Computed values

Cl₆CuK₂Yb (space group Fm3̄m)
functional: r2SCAN+rVV10
density of states at the Fermi level: 0.51 per eV per atom

TiPdSb (space group F-43m)
functional: r2SCAN
density of states at the Fermi level: 0.74 per eV per atom

CrFeSi (space group Cmmm)
functional: r2SCAN
density of states at the Fermi level: 0.48 per eV per atom

Ba₂PdPt₄Sn₃ (space group P4̄m2)
functional: r2SCAN
density of states at the Fermi level: 0.53 per eV per atom